Calculated properties

Crystal & Space group & System & Theory & Atomic volume [Å3/atom] \\
\hline
TaNb$_{2}$ZrN$_{4}$ & R3m & - & revPBE & 11 \\
CdZn2S3 & Imm2 & - & PBE & 22 \\
CaSrTi$_{2}$O$_{6}$ & Amm2 & under biaxial strain of -1% in the (001) plane & PET-OMat-S (machine-learned potential) & 12 \\
ZnGaAlSe4 & I-4 & at 1 GPa & LDA & 22 \\